Simulation summary

[r2SCAN+rVV10] KSbS2 [#15]: shear modulus G = 9 GPa, Young's modulus = 24 GPa